At the TM level, BaCo2Ge (space group P63/mmc) (at 1.5 GPa) shows a density of electronic states g(E) within roughly 0.2 eV on either side of the Fermi level of 0.899 states/eV per atom, a spin polarization around the Fermi energy of -27.89 % and a largest on-site spin moment of 1.399 μ_B.
According to r2SCAN meta-GGA, CaRhS3 (calcium rhodium sulfide) (space group Cmcm, no. 63) has a density of electronic states g(E) within roughly 0.2 eV on either side of the Fermi level of 0.717 states/eV per atom.
According to r2SCAN+D3(BJ), 1T-molybdenum disulfide (pressurized to 4 GPa) has a density of electronic states g(E) within roughly 0.2 eV on either side of the Fermi level of 0.382 states/eV per atom and an average Fermi velocity of 4.226 10⁵ m/s.
According to rSCAN, Be2Ge (beryllium germanide) (space group Fm-3m, no. 225) has a density of electronic states g(E) within roughly 0.2 eV on either side of the Fermi level of 0.073 states/eV per atom.
At the DFT (PBEsol) level, W3Au intermetallic (space group Pm-3n, no. 223) ([111] axis strained by +1.6%, remaining dimensions unchanged) (remark: doubtful) shows a density of electronic states g(E) within roughly 0.2 eV on either side of the Fermi level of 0.639 states/eV per atom.
According to HSE06 hybrid DFT, TiCu2Al (space group P63/mmc) has a density of electronic states g(E) within roughly 0.2 eV on either side of the Fermi level of 0.249 states/eV per atom.
According to TM, MoMnFeZn (space group F-43m) has a density of electronic states g(E) within roughly 0.2 eV on either side of the Fermi level of 0.891 states/eV per atom, an average Fermi velocity of 1.712 10⁵ m/s, a spin polarization around the Fermi energy of -86.71 % and a largest on-site spin moment of 0.985 μ_B.
According to r2SCAN-L, InAl3N3Sb (space group Cm, no. 8) has a density of electronic states g(E) within roughly 0.2 eV on either side of the Fermi level of 0.230 states/eV per atom.